crystal  case  method  remark  result
single gas-phase pair of neutral H and N atoms  lowest electronic state obtained, classical binary collision, repulsive part of the potential only, nitrogen on hydrogen at rest, incident energy in the lab frame  scalar-relativistic r2SCAN  not checked against measurements  nuclear stopping cross-section Sn(E) at E = 1490 eV 70.7 eV Å²; nuclear stopping cross-section Sn(E) at E = 4469 eV 79.6 eV Å²; nuclear stopping cross-section Sn(E) at E = 14896 eV 62.2 eV Å²
single gas-phase pair of neutral S and Cl atoms  lowest electronic state obtained, classical binary collision, repulsive part of the potential only, sulfur on chlorine at rest, incident energy in the lab frame  scalar-relativistic r2SCAN  not checked against measurements  nuclear stopping cross-section Sn(E) at E = 190 eV 309 eV Å²; nuclear stopping cross-section Sn(E) at E = 571 eV 525 eV Å²; nuclear stopping cross-section Sn(E) at E = 1904 eV 759 eV Å²; nuclear stopping cross-section Sn(E) at E = 5713 eV 975 eV Å²
single gas-phase pair of neutral Co and La atoms  lowest electronic state obtained, classical binary collision, repulsive part of the potential only, cobalt on lanthanum at rest, incident energy in the lab frame  scalar-relativistic r2SCAN  not checked against measurements  nuclear stopping cross-section Sn(E) at E = 142 eV 235 eV Å²; nuclear stopping cross-section Sn(E) at E = 427 eV 472 eV Å²; nuclear stopping cross-section Sn(E) at E = 1424 eV 910 eV Å²; nuclear stopping cross-section Sn(E) at E = 4273 eV 1460 eV Å²
an isolated pair of neutral Al and Ba atoms  lowest electronic state found, classical scattering by the repulsive part of the potential, Al striking Ba at rest, by laboratory energy  scalar-relativistic r2SCAN  not checked against measurements  nuclear stopping cross-section Sn(E) at E = 120 eV 151 eV Å²; nuclear stopping cross-section Sn(E) at E = 359 eV 249 eV Å²; nuclear stopping cross-section Sn(E) at E = 1196 eV 407 eV Å²; nuclear stopping cross-section Sn(E) at E = 3589 eV 575 eV Å²
an isolated pair of neutral Sr and Ag atoms  lowest electronic state found, classical scattering by the repulsive part of the potential, Sr striking Ag at rest, by laboratory energy  scalar-relativistic r2SCAN  not checked against measurements  nuclear stopping cross-section Sn(E) at E = 181 eV 432 eV Å²; nuclear stopping cross-section Sn(E) at E = 544 eV 830 eV Å²; nuclear stopping cross-section Sn(E) at E = 1812 eV 1580 eV Å²; nuclear stopping cross-section Sn(E) at E = 5437 eV 2490 eV Å²
single gas-phase pair of neutral Ar and Se atoms  lowest electronic state obtained, classical binary collision, repulsive part of the potential only, argon on selenium at rest, incident energy in the lab frame  scalar-relativistic r2SCAN  not checked against measurements  nuclear stopping cross-section Sn(E) at E = 151 eV 263 eV Å²; nuclear stopping cross-section Sn(E) at E = 452 eV 464 eV Å²; nuclear stopping cross-section Sn(E) at E = 1506 eV 748 eV Å²; nuclear stopping cross-section Sn(E) at E = 4518 eV 1090 eV Å²
an isolated pair of neutral Ba and Au atoms  lowest electronic state found, classical scattering by the repulsive part of the potential, Au striking Ba at rest, by laboratory energy  scalar-relativistic r2SCAN  not checked against measurements  nuclear stopping cross-section Sn(E) at E = 243 eV 684 eV Å²; nuclear stopping cross-section Sn(E) at E = 730 eV 1370 eV Å²; nuclear stopping cross-section Sn(E) at E = 2434 eV 2710 eV Å²; nuclear stopping cross-section Sn(E) at E = 7303 eV 4570 eV Å²